Cd₂MgZnS₄ in P222₁, no. 17 was studied in DFT (PBEsol), where its E_form equals -0.9 eV atom⁻¹.

CdBeSSe in P3m1, no. 156 was studied in RPBE, where its mean atomic volume equals 22 Å³ per atom.